First-principles data

With MACE-MPA-0 (machine-learned potential), we obtain for Bi$_{2}$Cd$_{4}$O (space group I4/mmm) a c$_{11}$ of 78.27 GPa, a c$_{12}$ of 51.01 GPa, a c$_{13}$ of 54.43 GPa, a c$_{33}$ of 105.0 GPa and a c$_{44}$ of 0.05 GPa.
Calculations on Pt$_{2}$FeMg (space group P4/mmm) with HSE06 (remark: doubtful: the run may have ended in a false, metastable or unconverged electronic or spin state) yield a magnetic moment of 1.01 μB per atom.
With HSE06, we obtain for BiSbSe$_{3}$ (space group P2$_{1}$/m) a formation energy from the elements of -0.29 eV per atom.
With AM05, we obtain for Sb6WO12 (space group R-3) an average volume per atom of 15.9 Å^3/atom.